{"formula": "InGaZnO₄ quenched into the amorphous state at 270 K ps⁻¹", "case": "O atom (bonded to 2 In and 2 Zn; 3.50 Å from the defect) at an O vacancy with one H 4.6 Å away (charge +1; as H on metal; the missing O was bonded to 1 In and 3 Zn; the metals nearest to the vacant site are Zn at 1.9 Å, Zn at 2.3 Å, In at 2.6 Å, Zn at 2.9 Å and Ga at 3.2 Å)", "xc": "DFT-r2SCAN", "remark": "such values missed their lab check; a learned potential made the glass; includes a lasting rearrangement of the glass", "oxygen-17 quadrupolar coupling C_Q [MHz]": 4.85, "electric-field-gradient (EFG) asymmetry η": 0.72}